Simulation summary

MoF4 adsorbed on Si-terminated hexagonal MoSi2(10-11) | RPBE//rev-vdW-DF2 (remark: the same calculation in rev-vdW-DF2 missed its lab check; the surface itself rearranges) | adsorption energy (negative if bound): -1.17 eV | formation energy (against Mo(s), HF(g) and H2(g)): -1.20 eV